First-principles data

compound & space group & case & functional & remark & result \\
\hline
O diffusion along the Σ5 (210)[001] symmetric tilt grain boundary in fcc Cu & - & - & DFT (PBEsol) & the same calculation in r2SCAN missed its lab check & segregation energy from the energetically most favorable site in bulk copper (negative if exothermic) -1.17 eV \\
α-cristobalite SiO2(101) with 4.9 single silanols per nm² & - & band of the O-H stretch of weakly hydrogen-bonded OH bonded to Si (the higher in wavenumber of 2 such; 2 modes per cell) at the reacting site before the step O-SiMe3* + AlMe3 → O-AlMe2* + SiMe4 (earlier: SiMe3(NMe2) binds at O-H and loses NMe2 as HNMe2), 1.6 nm² cell & r2SCAN+rVV10 & such values missed their lab check in r2SCAN+rVV10 & harmonic vibrational frequency of the band's lowest mode 3742 cm⁻¹; harmonic wavenumber of the highest mode in the band 3760 cm⁻¹ \\
corundum (alumina) & - & Ga$_{\mathrm{Al}}$–Zr$_{\mathrm{Al}}$, charge 0, spin 1/2, about C1 symmetry, nucleus: Zr with 6 O at 2.00 to 2.19 Å, part of the defect and with the most spin & HSE06 hybrid DFT & not checked against measurements; this charge is never the stable one & ⁹¹Zr quadrupole coupling constant C$_{Q}$ -48.3 MHz; asymmetry parameter of the electric-field-gradient (EFG) tensor 0.23 \\
ordered Hf$_{0.5}$Zr$_{0.5}$O$_{2}$ & Pc & W$_{\mathrm{Hf}}$–H$_{\mathrm{i}}$, μ$_{tot}$(q = -1) = 2 μB, μ$_{tot}$(q = -2) = 1 μB, q = -2 in a metastable atomic configuration & r2SCAN meta-GGA & the host also self-traps holes; such energies were too low in their lab check & vertical photoluminescence energy for hole capture at charge -2 2.78 eV \\
monoclinic hafnium oxide & - & Ba$_{\mathrm{Hf}}$–Ti$_{\mathrm{Hf}}$, charge -1, spin 1/2, about C1 symmetry, nucleus: Hf with 7 O at 1.98 to 2.31 Å, 2.23 Å from the atom with the most spin & HSE06 hybrid DFT & this charge is never the stable one; the isotropic part lacks core polarization & hafnium-177 hyperfine interaction tensor eigenvalue closest to zero -16.7 MHz; ¹⁷⁷Hf principal hyperfine coupling constant (middle by magnitude) -17.9 MHz; ¹⁷⁷Hf HFC principal value A$_{ii}$ (greatest in magnitude) -19.0 MHz \\
GaN(10-10), with one NH2 on each top Ga and one H on each top N & - & Ga atom (in C2H6Ga; bonded to 2 C, and to 2 N of the surface) of the adsorbed product of the step N-H* + GaMe3 → N-GaMe2* + CH4, coverage 1.01 per nm² & r2SCAN ΔSCF on r2SCAN+rVV10 geometries & not checked against measurements; the product may have lower forms & Ga 2p3/2 binding energy shift relative to Ga bonded to 3 C in gas-phase trimethylgallium -2.19 eV; initial-state contribution to the Ga 2p3/2 core-level binding-energy shift relative to Ga bonded to 3 C in gaseous GaMe3 -0.67 eV; final-state part of the Ga 2p3/2 CLS vs. Ga bonded to 3 C in gas-phase trimethylgallium -1.52 eV \\
β-Ga$_{2}$O$_{3}$(100) slab in vacuum (6 cation layers, bulk space group C2/m) & - & indexed on a 12.2 × 3.0 × 5.8 Å cell, 2×1 cell, bare, doped with 1 Sn for Ga and 1 N for O per 35 Å² cell, dopants in the second cation layer & one-shot HSE06 on r2SCAN+rVV10 orbitals and geometries & the same calculation in r2SCAN+rVV10 missed its lab check & segregation energy from the film's middle (negative if favorable) -0.098 eV per Sn \\
Si on C's site near the interface of nitrided SiO2 on the polar faces of 4H-SiC & - & 3.1 Å into the 4H-SiC from interface 2, the C face, (000-1), of 4H-SiC against nitrided SiO2, at a site bonded to 4 Si & r2SCAN meta-GGA & one site in one model; not converged with the cell's size; the same calculation in HSE06 missed its lab check & ε(+1/0) − E$_{VBM}$, 4H-SiC 0.26 eV \\
atomic Cl adsorbed on Al-terminated Al3Ta(110) precovered with 8.6 C per nm² & - & 1.4 nm² cell & r2SCAN+rVV10//rev-vdW-DF2 & the same calculation in rev-vdW-DF2 missed its lab check on clean surfaces; the surface itself rearranges; the layer rearranges into a lower form than its reference; the layer has a lower arrangement that the search missed; may include a further rebuilding of the surface & adsorption energy (negative values indicate binding) -5.10 eV \\
rutile (titanium dioxide) & - & Ni$_{\mathrm{Ti}}$ defect, spin state with total moment 1 μB for defect charge +1 and 0 μB for defect charge 0 & DD-r2SCAN & one charge is never the lowest (negative U); the spin is unsure; the same atoms are lower as another defect; depends on the cell's size; from an extrapolated curve; such barriers missed their lab check, and real ones can be far lower & Marcus-theory energy barrier to electron capture, initial charge +1 0.88 eV \\
amorphous In-Zn oxide (In:Zn = 5:1) & - & In atom (bonded to 6 O at 2.12 to 2.31 Å), defect-free, quenched sample 4 & LAK on r2SCAN geometries & such values missed their lab check, which had only other elements; a learned potential made the glass & ¹¹⁵In nuclear quadrupole coupling constant (C_Q) 89 MHz \\
diamond cubic Si & Fd-3m & Pt on Si's site next to Sn on Si's site, in its lowest form at each charge & DD-r2SCAN & - & Ω$_{rel}$ for q = -1 with E$_{F}$ at the valence-band maximum 9.9 Å^3; relaxation volume in charge state -1 with the Fermi level at the conduction band minimum 12.6 Å^3; biaxial strain coefficient of the defect formation energy ((001) plane, tensile positive), lowest value over all orientations, charge state -1, Fermi energy at the valence-band edge -134 meV/%; maximum dE_f/dε over defect orientations for biaxial tensile strain in the (001) plane, q = -1, E$_{F}$ at the VBM -49 meV/%; strain derivative of the defect formation energy for uniaxial stress along [110] (tensile strain positive), charge state -1, E$_{F}$ at the VBM, minimum over defect orientations -135 meV/%; max. dE_f/dε over orientations (uniaxial stress ∥ [110], tensile ε > 0, q = -1, E$_{F}$ = E$_{VBM}$) 10 meV/% \\